Computed values

compound & symmetry & case & method & remark & result \\
\hline
CdSn$_{0.5}$Si$_{0.5}$As$_{2}$ & I$\bar{4}$2d & random solid solution & DFT-HSE06 & - & theoretical bandgap energy 0.78 eV \\
Sc$_{2}$VO$_{4}$(AsO$_{4}$) & I$\bar{4}$m2 & - & DFT-r2SCAN & - & √⟨u_c²⟩ of Sc at 298 K 0.069 Å; root mean square atomic displacement (Sc, ⊥ c, 298 K) 0.070 Å; √⟨u_c²⟩ of V at 298 K 0.053 Å; root mean square atomic displacement (V, ⊥ c, 298 K) 0.064 Å; √⟨u_c²⟩ of As at 298 K 0.054 Å; root mean square atomic displacement (As, ⊥ c, 298 K) 0.066 Å \\
Nb$_{2}$O$_{2}$(SO$_{4}$)$_{3}$ & Pna2$_{1}$ & Ni$_{\mathrm{Nb}}$ center, Wyckoff position 4a (0.12, 0.62, 0.05) & r2SCAN with HSE06 band edges & - & E$_{CBM}$ - E(1-/2-) 1.16 eV \\
amorphous Ti0.7Hf0.3O2 on Ge & - & - & DFT-r2SCAN & a learned potential made the glass; this method failed its lab check & density ρ of the insulating film 4.977 g/cm³; optical permittivity of the dielectric 4.516 \\
TeSe$_{2}$ & R$\bar{3}$m & V$_{\mathrm{Te}}$ center & r2SCAN+rVV10 with HSE06 band edges & further charges may be stable & E(4+/2+) - E$_{VBM}$ 0.14 eV; E$_{CBM}$ - E(4+/2+) 0.27 eV; E(2+/0) - E$_{VBM}$ 0.18 eV; E$_{CBM}$ - E(2+/0) 0.23 eV \\
ScHfZrRh & P4mm & - & DFT-r2SCAN & - & mean Bader charge on zirconium atoms -0.12 e \\
BaFe$_{2}$Ga$_{9}$ & P6/mmm & - & DFT-r2SCAN & With all its spins parallel, the crystal lies 96 meV per spin above this order in r2SCAN, which is far more than in the model. So its spins don't follow the model, and none of these values can be relied on & antiferromagnetic transition temperature 198 K; Curie–Weiss temperature -33 K; magnon bandwidth W 264 meV; highest magnon speed 96 km s⁻¹ \\
Zr$_{4}$IrZn$_{3}$ & Pmmm & - & DFT-r2SCAN & - & main component V$_{zz}$ of the EFG tensor at Ir 13.1 ×10²¹ V/m²; (V$_{xx}$ − V$_{yy}$)/V$_{zz}$ at the Ir site 0.71; Ir quadrupolar coupling constant C$_{Q}$ (absolute value) 258 MHz; Ir NQR frequency ν$_{NQR}$ (highest line) 140 MHz \\
YAgSe2 & P-421m & - & HSE06 with spin–orbit coupling & - & undoped Seebeck coefficient at 900 K -123 μV K⁻¹ \\
amorphous N$_{10}$Ni$_{55}$W$_{9}$Zr$_{26}$ & - & - & DFT-r2SCAN & a learned potential made the glass & mean coordination by solid-angle shells 10.977; mean bond length by solid-angle shells 2.681 Å \\
Ba12PtAu5 & C2/m & - & r2SCAN+rVV10 & - & main component V$_{zz}$ of the EFG tensor at Pt -0.61 ×10²¹ V/m²; (V$_{xx}$ − V$_{yy}$)/V$_{zz}$ at the Pt site 0.15 \\
Y$_{6}$GaSi$_{2}$ & Immm & - & DFT-r2SCAN & - & universal anisotropy index (5G_V/G$_{R}$ + K$_{V}$/K$_{R}$ − 6) 0.09 \\
Na$_{2}$Zn(PO$_{4}$)(OH) & P2$_{1}$/c & 300 K & DFT-r2SCAN & - & phonon thermal conductivity along the a axis 1.8 W/m-K; κ$_{lat}$ (b axis) 1.6 W/m-K; lattice thermal conductivity along the c axis 1.5 W/m-K \\
Al$_{0.1875}$Ga$_{0.8125}$As$_{0.375}$Sb$_{0.625}$/In$_{0.625}$Al$_{0.375}$As$_{0.875}$Sb$_{0.125}$ heterojunction on a (110) InP substrate & - & - & HSE06 with spin–orbit coupling & - & electron barrier from Al$_{0.1875}$Ga$_{0.8125}$As$_{0.375}$Sb$_{0.625}$ into In$_{0.625}$Al$_{0.375}$As$_{0.875}$Sb$_{0.125}$ -0.392 eV; theoretical bandgap of Al$_{0.1875}$Ga$_{0.8125}$As$_{0.375}$Sb$_{0.625}$ 0.955 eV \\
Na$_{2}$Ti$_{6}$O$_{13}$ & C2/m & - & DFT-r2SCAN & - & square root of the a-axis mean-square displacement of O at 298 K 0.088 Å; √⟨u_b²⟩ of O at 298 K 0.098 Å; √⟨u_c²⟩ of O at 298 K 0.083 Å \\
amorphous Bi55Pb27Si18 oxide & - & - & DFT-r2SCAN & a learned potential made the glass & total dielectric constant (electronic + ionic) 19.847 \\